oxygen vacancy in low-density amorphous InGaZnO₄ (5.53 g/cm³), EF at CBM, ½O₂ as reference state, 168-atom structure no. 5 by HISS (remark: a learned potential made the glass; not checked against measurements; corrected for the glass's own relaxation) -> min. E_f over sites (charge state +2) 3.64 eV